Calculated properties

We ran r²SCAN on Rb2SnH5F [I4mm] (+2.25% uniaxial strain along [100]) and found that its computed bandgap is 2.40 eV. We ran DSH on C6H3I3 [P212121] and found that its computed bandgap is 5.25 eV. When TaSn3SSe7 [No. 156] (-0.5% biaxial strain parallel to (0001)) is calculated with rVV10, the computed bandgap is 0.00 eV. When Nb3TaTi4 [No. 123] is calculated with LDA, the computed bandgap is 0.00 eV. We ran HSE06 on MnCo4Ni4 [No. 139] and found that its computed bandgap is 0.00 eV. When WMo3Se8 [No. 187] (-2% biaxial strain parallel to (0001)) is calculated with LDA, the computed bandgap is 0.94 eV. When Sn5S2Se4Te4 [No. 156] is calculated with HSE06+D3(BJ), the computed bandgap is 0.00 eV. When Ba2V2O5 [P4/mmm] is calculated with HSE06, the computed bandgap is 0.00 eV.